Calculations on the (100) face of ZnRh₂Ir (space group No. 119) (5.7 Å thin film) with rVV10 yield an electron work function of 5.25 eV.

With r2SCAN+rVV10, we obtain for Si(B) (next to 1 As and 3 P) in B₇P₂As₃Sb₂ (space group No. 160) (1-in-28 replacement) a substitution energy of 1.23 eV.

With HSE, we obtain for the (11-20) face of NiAs-type NbS (8.1 Å thin film) an electron work function of 3.89 eV.

With HSE, we obtain for Bi substituting for Ge in Nb2Mn3Ge (space group P63/mmc) (25% Bi) a maximum site-projected spin moment of 3.989 Bohr magnetons.

Calculations on the (110) face of Ni₅Ti₃ (space group No. 123) (4.3 Å thin film) with HSE (remark: doubtful: it includes the strain energy of another functional's geometry) yield a specific surface energy of 1.95 J/m².

With PET-OMat-S (machine-learned potential), we obtain for a neutral Se-on-S antisite (next to 1 Ta and 2 W) in TaW3S4Se4 (space group Imm2) (24-atom cell, from the pure elements) (remark: doubtful: it includes the strain energy of another functional's geometry) an E_f of 0.49 eV.

With GGA-PBEsol, we obtain for the (001) face of Al₂CuTi₃ (space group No. 10) (20.5 Å thin film) a specific surface energy of 1.93 J/m².

Calculations on Ag2CuTaTe4 (space group P-42m) with vdW-DF-cx yield an incompressibility of 30 GPa.

With WC, we obtain for ordered Ba₀.₅Sr₀.₅LiBiTe₃ (space group No. 6) (remark: doubtful: it includes the strain energy of another functional's geometry) a mixing enthalpy with respect to P21/m BaLiBiTe₃ and P21/m SrLiBiTe₃ of 2.489 meV per atom.

Calculations on Ge substituting for Al in Sr3AlO4F (space group I4/mcm) (1 in 4) with GGA-PBEsol (remark: doubtful: the moment doesn't fit the electron count, so bands are partly filled on this k-mesh) yield a total magnetic moment per cell of 0.889 Bohr magnetons and a maximum site-projected spin moment of 0.136 Bohr magnetons.

With GGA-PBEsol, we obtain for the (010) face of CoPS (space group No. 14) (13.4 Å thin film) a specific surface energy of 1.72 J/m².

With GGA-PBEsol, we obtain for the (100) face of Zr₂Ti₃C₂N₃ (space group No. 12) (9.0 Å thin film) a theoretical electronic band gap of 0.00 eV.

Calculations on GaZnIrTi (space group No. 216) with HISS+SOC yield a theoretical minimum direct energy gap of 1.143 eV.

With rVV10, we obtain for Oᵢ⁰ in Mo₃TaSe₇Te (space group No. 156) (simulation box of 36 atoms) (remark: doubtful: the cells may differ in a second way, such as a distortion that only some of them made, so their differences needn't come from the stated change) a DOS within ~0.4 eV of EF of 0.276 states/eV per atom.

Calculations on a neutral Al interstitial in AlBrI2 (space group Cm) (36-atom cell) with optPBE-vdW yield a total magnetic moment per cell of 1 Bohr magnetons and a maximum site-projected spin moment of 0.100 Bohr magnetons.

With GGA-PBEsol, we obtain for TlThTe₂Br (space group No. 11) a V/N of 38.1 Å^3/atom.

With PET-OMAD-S (machine-learned potential), we obtain for LaPdGaAl (space group R3m) (remark: without LO-TO splitting) a highest-frequency Γ mode without LO–TO splitting of 290 1/cm.

With WC, we obtain for Ca4MgNbO6 (space group C2/m) a theoretical electronic band gap of 0.00 eV.

Calculations on the (10-10) face of VCsI₃ (space group No. 194) (20.7 Å thin film) with GGA-PBEsol (remark: not the ground state) yield an IP of 2.96 eV.

With HSE, we obtain for hcp Al a DOS within ~0.4 eV of EF of 0.314 states/eV per atom.

With HSE, we obtain for the (010) face of ZrLu₂O₅ (space group No. 63) (10.9 Å thin film) an electron affinity χ of 2.98 eV.

With GGA-PBEsol, we obtain for BaAg2SnSeS2Te (space group P1) a cell length a of 6.426 Å, a unit-cell edge length b of 6.453 Å, a unit-cell parameter c of 6.719 Å, a D_calc of 5.686 g/cm3, a mean nearest-neighbour distance of 2.583 Å and a mean bond length at the Se site for 2-fold coordination of 2.534 Å.

With r²SCAN, we obtain for Sb(Pb) in PbRbAs (space group No. 186) (1-in-8 replacement) a cell length a of 4.350 Å, a unit-cell parameter c of 13.09 Å, an avg. dopant–NN distance (3 neighbors) of 2.725 Å and a relative change in mean atomic volume of 0.341 %.

Calculations on a (100) film of MgLaY (about 8 Å thick, with In for the outermost Mg) with HSE (remark: doubtful: this k-mesh is coarse for a metal) yield an electron work function of 3.35 eV.